* 2H-WSe2 (P63/mmc) with Nb on 12.5% of the W sites (2.0×10²¹ cm⁻³), bulk layered crystal, periodic array of neutral dopants, at the undoped r2SCAN+rVV10 lattice, no spin-orbit coupling: TASK on r2SCAN+rVV10 geometries (remark: not checked against measurements) number of free holes per dopant 1
* W adatom on Si-terminated W5Si3-type W5Si3(110), ideal bulk-truncated surface: DFT (PBEsol) (remark: not checked against measurements; its lowest form is W on Si's site plus Si adatom; another, rearranged cut of this plane is lower) effective formation energy (against the bulk, stoichiometric crystal at 300 °C) 1.27 eV